PBE gives 3R-calcium disilicide [R-3m, #166] (+1.2% uniaxial strain parallel to [1-100]) an electronic DOS in a window of about ±0.2 eV centered on the Fermi energy of 0.234 states/eV per atom, a ⟨vF⟩ of 4.054 10⁵ m/s, a free-carrier plasma energy averaged over all directions of 2.464 eV and a ⟨ρλ⟩ (orientational average) of 39.09 10⁻¹⁶ Ω m².